Calculated properties

binary-encounter-Bethe (BEB) theory on Hartree-Fock orbitals with an ωB97M-V threshold predicts that gaseous TeCl2 (name: tellurium dichloride) (remark: not checked against measurements) has a total electron-impact ionization cross section at the peak of 11.0 Å² and an incident electron energy at maximum ionization cross section of 64 eV. binary-encounter-Bethe (BEB) theory on Hartree-Fock orbitals with an ωB97M-V threshold predicts that gaseous InH2(NMe2) (name: (dimethylamido)dihydridoindium) (remark: not checked against measurements) has a total electron-impact ionization cross section at the peak of 12.9 Å² and an incident electron energy at maximum ionization cross section of 74 eV. binary-encounter-Bethe (BEB) theory on Hartree-Fock orbitals with an ωB97M-V threshold gives gaseous Ru(MeCp)(NH2) (name: amido(methylcyclopentadienyl)ruthenium) (remark: not checked against measurements; Hartree-Fock's electronic state may differ from DFT's) a total electron-impact ionization cross section at the peak of 22.1 Å² and an incident electron energy at maximum ionization cross section of 75 eV. binary-encounter-Bethe (BEB) theory on Hartree-Fock orbitals with an ωB97M-V threshold predicts that gaseous MoOCl (name: chlorooxomolybdenum) (remark: not checked against measurements; Hartree-Fock's electronic state may differ from DFT's) has a total electron-impact ionization cross section at the peak of 8.70 Å² and an incident electron energy at maximum ionization cross section of 78 eV. binary-encounter-Bethe (BEB) theory on Hartree-Fock orbitals with an ωB97M-V threshold predicts that gaseous VOCl3 (name: trichlorooxovanadium) (remark: not checked against measurements; Hartree-Fock's electronic state may differ from DFT's) has a total electron-impact ionization cross section at the peak of 12.4 Å² and an incident electron energy at maximum ionization cross section of 80 eV. binary-encounter-Bethe (BEB) theory on Hartree-Fock orbitals with an ωB97M-V threshold gives gaseous Bi(OMe)3 (name: trimethoxobismuth) (remark: not checked against measurements) a total electron-impact ionization cross section at the peak of 16.7 Å² and an incident electron energy at maximum ionization cross section of 82 eV. binary-encounter-Bethe (BEB) theory on Hartree-Fock orbitals with an ωB97M-V threshold predicts that gaseous Ti(NMe2) (name: (dimethylamido)titanium) (remark: not checked against measurements; Hartree-Fock's electronic state may differ from DFT's; a ground state's spin is unsure) has a total electron-impact ionization cross section at the peak of 12.7 Å² and an incident electron energy at maximum ionization cross section of 67 eV. binary-encounter-Bethe (BEB) theory on Hartree-Fock orbitals with an ωB97M-V threshold gives gaseous AlMe(vinyl) (name: methyl(vinyl)aluminium) (remark: not checked against measurements) a total electron-impact ionization cross section at the peak of 11.6 Å² and an incident electron energy at maximum ionization cross section of 64 eV. binary-encounter-Bethe (BEB) theory on Hartree-Fock orbitals with an ωB97M-V threshold predicts that gaseous SiH2(SMe2) (name: (dimethyl sulfide)dihydridosilicon) (remark: not checked against measurements) has a total electron-impact ionization cross section at the peak of 14.0 Å² and an incident electron energy at maximum ionization cross section of 62 eV. binary-encounter-Bethe (BEB) theory on Hartree-Fock orbitals with an ωB97M-V threshold gives gaseous MoF6 (name: molybdenum hexafluoride) (remark: not checked against measurements; Hartree-Fock's electronic state may differ from DFT's) a total electron-impact ionization cross section at the peak of 8.71 Å² and an incident electron energy at maximum ionization cross section of 130 eV. binary-encounter-Bethe (BEB) theory on Hartree-Fock orbitals with an ωB97M-V threshold gives gaseous SbS (name: antimony monosulfide) (remark: not checked against measurements) a total electron-impact ionization cross section at the peak of 8.79 Å² and an incident electron energy at maximum ionization cross section of 52 eV. binary-encounter-Bethe (BEB) theory on Hartree-Fock orbitals with an ωB97M-V threshold gives gaseous AlMe2(OEt) (name: ethoxodimethylaluminium) (remark: not checked against measurements) a total electron-impact ionization cross section at the peak of 15.6 Å² and an incident electron energy at maximum ionization cross section of 75 eV. binary-encounter-Bethe (BEB) theory on Hartree-Fock orbitals with an ωB97M-V threshold predicts that gaseous Si(SiH3)Cl2 (name: dichloro(silyl)silicon) (remark: not checked against measurements) has a total electron-impact ionization cross section at the peak of 13.5 Å² and an incident electron energy at maximum ionization cross section of 64 eV. binary-encounter-Bethe (BEB) theory on Hartree-Fock orbitals with an ωB97M-V threshold gives gaseous InEt(hmds) (name: (bis(trimethylsilyl)amido)(ethyl)indium) (remark: not checked against measurements) a total electron-impact ionization cross section at the peak of 34.9 Å² and an incident electron energy at maximum ionization cross section of 72 eV. binary-encounter-Bethe (BEB) theory on Hartree-Fock orbitals with an ωB97M-V threshold predicts that gaseous ScI (name: scandium monoiodide) (remark: not checked against measurements; Hartree-Fock's electronic state may differ from DFT's; a ground state's spin is unsure) has a total electron-impact ionization cross section at the peak of 10.7 Å² and an incident electron energy at maximum ionization cross section of 47 eV. binary-encounter-Bethe (BEB) theory on Hartree-Fock orbitals with an ωB97M-V threshold gives gaseous LaCl2(NHMe) (name: dichloro(methylamido)lanthanum) (remark: not checked against measurements; Hartree-Fock's electronic state may differ from DFT's) a total electron-impact ionization cross section at the peak of 16.6 Å² and an incident electron energy at maximum ionization cross section of 71 eV. binary-encounter-Bethe (BEB) theory on Hartree-Fock orbitals with an ωB97M-V threshold predicts that gaseous P(NCO)3 (name: tris(isocyanato)phosphine) (remark: not checked against measurements) has a total electron-impact ionization cross section at the peak of 14.0 Å² and an incident electron energy at maximum ionization cross section of 93 eV. binary-encounter-Bethe (BEB) theory on Hartree-Fock orbitals with an ωB97M-V threshold gives gaseous SnF4 (name: tin tetrafluoride) a total electron-impact ionization cross section at the peak of 6.56 Å². binary-encounter-Bethe (BEB) theory on Hartree-Fock orbitals with an ωB97M-V threshold predicts that gaseous GeH2MeCl (name: chloro(methyl)germane) (remark: not checked against measurements) has a total electron-impact ionization cross section at the peak of 10.1 Å² and an incident electron energy at maximum ionization cross section of 68 eV. binary-encounter-Bethe (BEB) theory on Hartree-Fock orbitals with an ωB97M-V threshold gives gaseous Rh(C5Me5)(C2H4) (name: (ethylene)(pentamethylcyclopentadienyl)rhodium) (remark: not checked against measurements; Hartree-Fock's electronic state may differ from DFT's) a total electron-impact ionization cross section at the peak of 35.0 Å² and an incident electron energy at maximum ionization cross section of 74 eV. binary-encounter-Bethe (BEB) theory on Hartree-Fock orbitals with an ωB97M-V threshold gives gaseous IrCp(OH2) (name: aqua(cyclopentadienyl)iridium) (remark: not checked against measurements; Hartree-Fock's electronic state may differ from DFT's; a ground state's spin is unsure) a total electron-impact ionization cross section at the peak of 21.5 Å² and an incident electron energy at maximum ionization cross section of 70 eV. binary-encounter-Bethe (BEB) theory on Hartree-Fock orbitals with an ωB97M-V threshold predicts that gaseous Hf(OtBu)2 (name: bis(tert-butoxo)hafnium) (remark: not checked against measurements; Hartree-Fock's electronic state may differ from DFT's) has a total electron-impact ionization cross section at the peak of 28.4 Å² and an incident electron energy at maximum ionization cross section of 75 eV. binary-encounter-Bethe (BEB) theory on Hartree-Fock orbitals with an ωB97M-V threshold gives gaseous Li(O2CH) (name: (formato)lithium) (remark: not checked against measurements) a total electron-impact ionization cross section at the peak of 6.15 Å² and an incident electron energy at maximum ionization cross section of 90 eV. binary-encounter-Bethe (BEB) theory on Hartree-Fock orbitals with an ωB97M-V threshold predicts that gaseous Ir(acac)2 (name: bis(acetylacetonato)iridium) (remark: not checked against measurements; Hartree-Fock's electronic state may differ from DFT's) has a total electron-impact ionization cross section at the peak of 33.9 Å² and an incident electron energy at maximum ionization cross section of 82 eV.